DFT results

At the DFT (r2SCAN) level, BeLiN [P21/c] (300 K) shows a lattice thermal conductivity of 17 W/(m K), an isotopically pure lattice thermal conductivity of 18 W/(m K), a lattice thermal conductivity in 100 nm grains of 12 W/(m K), a lattice thermal diffusivity of 5.8 mm²/s, an isochoric heat capacity of 2.93 MJ/(m³ K) and a heat capacity weighted anharmonic linewidth percent of frequency of 0.98.